Calculated properties

With WC, we obtain for a (11-20)-oriented surface of hexagonal TiCuGe (space group P63mc) (thickness t = 4.1 Å) (remark: doubtful: it includes the strain energy of another functional's geometry) a γ_surf of 1.72 J m⁻².